DFT results

Calculations on Sr3Mg3In2Ga (space group P-62m) with HSE06 yield a shear modulus (Hill average) of 17.93 GPa, a Young's modulus (Hill average) of 45.38 GPa, an elastic constant C11 of 49.37 GPa, an elastic constant C12 of 20.61 GPa, an elastic constant C13 of 27.60 GPa and an elastic constant C33 of 40.24 GPa.
With HSE06, we obtain for CoLiNaS$_{2}$ (space group Cm, monoclinic) a shear modulus (Hill average) of 25.10 GPa, a Young's modulus (Hill average) of 62.95 GPa, a largest spin moment on one atom of 2.576 μB, a Poisson's ratio (Hill average) of 0.254, a longitudinal speed of sound in a polycrystal of 5.221 km/s and a transverse speed of sound in a polycrystal of 2.998 km/s.
With MACE-MPA-0 (machine-learned potential), we obtain for CdNiMg$_{2}$ (space group Fm$\bar{3}$m, cubic) a shear modulus (Hill average) of 22.35 GPa, a Young's modulus (Hill average) of 60.26 GPa, an elastic constant C11 of 76.69 GPa, an elastic constant C12 of 60.97 GPa, an elastic constant C44 of 43.48 GPa and a Poisson's ratio (Hill average) of 0.348.
Calculations on IrTaNb$_{2}$O$_{8}$ (space group Imm2, orthorhombic) with PET-OMat-S (machine-learned potential) yield a shear modulus (Hill average) of 90.24 GPa, a Young's modulus (Hill average) of 239.4 GPa, a Poisson's ratio (Hill average) of 0.326, a longitudinal speed of sound in a polycrystal of 6.639 km/s, a transverse speed of sound in a polycrystal of 3.370 km/s and an elastic Debye temperature of 491.7 K.
With PET-OMat-S (machine-learned potential), we obtain for Al$_{4}$NiCoPt$_{2}$ (space group P4mm, tetragonal) a shear modulus (Hill average) of 48.92 GPa, a Young's modulus (Hill average) of 134.2 GPa, an elastic constant C11 of 197.8 GPa, an elastic constant C12 of 155.3 GPa, an elastic constant C13 of 162.2 GPa and an elastic constant C33 of 209.4 GPa.
Calculations on Ta$_{5}$Se$_{4}$ (space group I4/m, tetragonal) with CHGNet 0.3.0 (machine-learned potential) yield a shear modulus (Hill average) of 11.66 GPa, a Young's modulus (Hill average) of 32.74 GPa, an elastic constant C11 of 71.16 GPa, an elastic constant C12 of 51.34 GPa, an elastic constant C13 of 51.35 GPa and an elastic constant C33 of 64.33 GPa.
Calculations on MnCaF$_{6}$ (space group R$\bar{3}$, rhombohedral) with PET-OMat-S+D3(BJ) (machine-learned potential) yield a shear modulus (Hill average) of 17.23 GPa, a Young's modulus (Hill average) of 39.72 GPa, an elastic constant C11 of 36.90 GPa, an elastic constant C12 of -2.81 GPa, an elastic constant C13 of 16.77 GPa and an elastic constant C33 of 54.44 GPa.
Calculations on NiTaGe (space group P$\bar{6}$2m, hexagonal) with SevenNet-0 (machine-learned potential) yield a shear modulus (Hill average) of 44.20 GPa, a Young's modulus (Hill average) of 122.1 GPa, an energy relative to the Pnma structure of 51.78 meV/atom, a Poisson's ratio (Hill average) of 0.382, a longitudinal speed of sound in a polycrystal of 4.384 km/s and a transverse speed of sound in a polycrystal of 1.919 km/s.
With r2SCAN, we obtain for PbLaFeSnO6 (space group Pc) (remark: not the ground state) a shear modulus (Hill average) of 71.07 GPa, a Young's modulus (Hill average) of 186.9 GPa, a largest spin moment on one atom of 4.047 μB, a Poisson's ratio (Hill average) of 0.315, a longitudinal speed of sound in a polycrystal of 5.758 km/s and a transverse speed of sound in a polycrystal of 2.994 km/s.
Calculations on InAu$_{2}$Co (space group Pmmm, orthorhombic) with SevenNet-0 (machine-learned potential) yield a shear modulus (Hill average) of 8.80 GPa, a Young's modulus (Hill average) of 25.74 GPa, a highest zone-centre vibration of the computed cell of 150.2 cm⁻¹, a Poisson's ratio (Hill average) of 0.463, a longitudinal speed of sound in a polycrystal of 3.024 km/s and a transverse speed of sound in a polycrystal of 0.798 km/s.
Calculations on SrBiPO6 (space group P312) with r2SCAN yield a shear modulus (Hill average) of 50.28 GPa, a Young's modulus (Hill average) of 130.8 GPa, an elastic constant C11 of 245.3 GPa, an elastic constant C12 of 126.2 GPa and an elastic constant C13 of 53.26 GPa.
Calculations on Mg4Rh2PtAu (space group R-3m) with PET-OMAD-S (machine-learned potential) yield a shear modulus (Hill average) of 45.86 GPa, a Young's modulus (Hill average) of 121.8 GPa, an elastic constant C11 of 205.8 GPa, an elastic constant C12 of 85.16 GPa, an elastic constant C13 of 63.77 GPa and an elastic constant C33 of 227.7 GPa.
With PET-OMat-S (machine-learned potential), we obtain for Al$_{8}$Ru$_{2}$Ni$_{3}$Rh$_{3}$ (space group P4mm, tetragonal) a shear modulus (Hill average) of 95.45 GPa, a Young's modulus (Hill average) of 243.3 GPa, an energy relative to the P4/mmm order with 50% unlike pairs of -2.849 meV/atom, a Poisson's ratio (Hill average) of 0.274, a longitudinal speed of sound in a polycrystal of 6.519 km/s and a transverse speed of sound in a polycrystal of 3.636 km/s.
Calculations on IrCo2CuAl4 (space group R-3m) with MACE-MPA-0 (machine-learned potential) yield a shear modulus (Hill average) of 74.96 GPa, a Young's modulus (Hill average) of 197.9 GPa, an elastic constant C11 of 307.9 GPa, an elastic constant C12 of 128.7 GPa, an elastic constant C13 of 105.9 GPa and an elastic constant C33 of 352.6 GPa.
Calculations on Cu$_{2}$AgFrS$_{2}$ (space group C2/c, monoclinic) (P$\bar{1}$ ordering) with PET-MAD-S 1.6 (machine-learned potential) (remark: doubtful: it relaxed to a cell whose proportions differ from the given one's by over 8%) yield a shear modulus (Hill average) of 6.42 GPa, a Young's modulus (Hill average) of 16.47 GPa, a highest zone-centre vibration of the computed cell of 395.5 cm⁻¹, a Poisson's ratio (Hill average) of 0.283, a longitudinal speed of sound in a polycrystal of 2.094 km/s and a transverse speed of sound in a polycrystal of 1.152 km/s.
With MACE-MPA-0 (machine-learned potential), we obtain for Sn$_{4}$PtNiFe$_{2}$Nb$_{4}$ (space group I$\bar{4}$, tetragonal) a shear modulus (Hill average) of 70.11 GPa, a Young's modulus (Hill average) of 185.7 GPa, an elastic constant C11 of 265.3 GPa, an elastic constant C12 of 130.2 GPa, an elastic constant C13 of 127.5 GPa and an elastic constant C33 of 282.5 GPa.